Simulation summary

1. Hf$_{2}$VSSe$_{5}$ in P3m1: rev-vdW-DF2 total magnetic moment per atom 0.12 μB per atom
2. LiLa2NbO6 in P21/c: DFT (PBEsol) V/N 12.7 Å3/atom
3. CSi$_{5}$ in R32: DFT (PBEsol) bulk modulus B$_{0}$ 111 GPa
4. TiCo$_{5}$ in F$\bar{4}$3m, (001)-plane biaxial strain: +1.5%: EAM (force field) V/N 12.6 Å3/atom
5. Ba$_{3}$Sc$_{4}$O$_{9}$ in R$\bar{3}$: SevenNet-0+D3(BJ) (machine-learned potential) (remark: doubtful) modulus of rigidity (Hill average) 64.51 GPa, E$_{VRH}$ 165.0 GPa, Poisson's ratio ν$_{H}$ in the Hill approximation 0.279, longitudinal wave velocity of the polycrystalline aggregate 6.320 km s⁻¹, aggregate shear-wave velocity V$_{S}$ 3.501 km s⁻¹, Debye temperature from elastic constants 476.1 K
6. InBi$_{2}$Te$_{4}$ in Pbam: HSE06 hybrid DFT calculated bandgap 0.00 eV
7. LiPO$_{2}$ in P2$_{1}$/m: PBEsol+D3(BJ) (remark: doubtful: it relaxed to a cell whose proportions differ from the given one's by over 8%) formation enthalpy -1.78 eV per atom
8. C$_{12}$H$_{16}$HgN$_{2}$S$_{8}$ in C2/m: r2SCAN+D3(BJ) calculated lowest direct bandgap 1.482 eV
9. KTmO$_{2}$ in R$\bar{3}$m: HSE06 hybrid DFT average DOS within approximately ±0.2 eV of the Fermi level 0.773 states/eV per atom, spin polarisation of the electronic states near the Fermi level -100 %, highest spin moment of any atom 1.947 μ_B
10. FeIr$_{3}$ in Pm$\bar{3}$m, +2.25% [110] uniaxial strain, lateral dimensions fixed: OFR2 total magnetic moment per atom 0.00 μB per atom
11. YCo in Cmcm: DFT (PBEsol) average DOS within approximately ±0.2 eV of the Fermi level 0.968 states/eV per atom, average v$_{F}$ 1.727 10⁵ m/s
12. Ba$_{2}$FeO$_{5}$ in I4mm, parallel magnetic moments: SCAN+rVV10 spin polarisation of the electronic states near the Fermi level 47.87 %, highest spin moment of any atom 1.927 μ_B
13. GdNbO$_{4}$ in I4$_{1}$/a, (001)-plane biaxial strain: +2.4%: DFT (PBEsol) out-of-plane strain ε$_{⊥}$ for the (001) orientation -1.583 %
14. Ti$_{6}$C$_{5}$S in C2/m, at 9 GPa: DFT-LDA average DOS within approximately ±0.4 eV of the Fermi level 0.302 states/eV per atom
15. Rh5Co in P-3m1, +1% biaxial strain in the (0001) plane, other dimensions held: rVV10 average DOS within approximately ±0.2 eV of the Fermi level 1.474 states/eV per atom, spin polarisation of the electronic states near the Fermi level -8.84 %, highest spin moment of any atom 1.833 μ_B, M$_{orb}$ for the most magnetic atomic species 0.117 μ_B, strain energy 4.974 meV per atom, average of the two in-plane principal stresses (tension taken as positive) 5.430 GPa
16. Sc3Ga in Pm-3m: r2SCAN meta-GGA elastic stiffness coefficient c$_{44}$ 43.95 GPa, Poisson's ratio ν$_{H}$ in the Hill approximation 0.267, longitudinal wave velocity of the polycrystalline aggregate 5.319 km s⁻¹, aggregate shear-wave velocity V$_{S}$ 3.001 km s⁻¹, Debye temperature from elastic constants 360.0 K
17. bcc Ar in Im-3m: DD-r2SCANH calculated lowest direct bandgap 14.46 eV [observed: Ar (solid, Fm-3m): band gap = 14.16 eV (4.2 K, exciton absorption series limit)]
18. Zr2Sn2FeCo in P4212: MS1 (remark: doubtful) V/N 18.0 Å3/atom
19. Ni5CoCu4Bi2 in Cm: r2SCAN meta-GGA (remark: doubtful: it relaxed to a cell whose proportions differ from the given one's by over 8%) V/N 13.3 Å3/atom
20. Na$_{3}$CrH$_{6}$ in C2/m: DFT (PBEsol) E$_{onset}$ (α = 10 μm⁻¹) 3.315 eV, R at 589 nm 12.51 %, real part of the complex refractive index at 589 nm 2.095, extinction coefficient k at 589 nm 0.000, real part of the complex refractive index at 193 nm 1.695, extinction coefficient k at 193 nm 1.399
21. Ba$_{2}$Mo$_{2}$PO$_{5}$ in P4/mmm: DFT (PBEsol) elastic stiffness coefficient c$_{33}$ 349.4 GPa, elastic stiffness coefficient c$_{44}$ 64.70 GPa, Poisson's ratio ν$_{H}$ in the Hill approximation 0.277, longitudinal wave velocity of the polycrystalline aggregate 6.547 km s⁻¹, aggregate shear-wave velocity V$_{S}$ 3.633 km s⁻¹, Debye temperature from elastic constants 495.9 K
22. SrAg$_{2}$SnS$_{3}$Se in P1, uniaxially strained by +0.75% along [010]: r2SCAN meta-GGA strain energy 0.109 meV per atom, uniaxial normal stress (compression negative) 0.234 GPa
23. C$_{14}$H$_{10}$N$_{4}$O$_{4}$ in P$\bar{1}$: HSE06+D3(BJ) (remark: doubtful) effective mass of electrons 4.52 m0
24. BaNa$_{2}$GeSSe$_{3}$ in Cm, (001)-plane biaxial strain: +1%: GLLB-SC m$_{h}$* (harmonic average over directions) 1.181 m0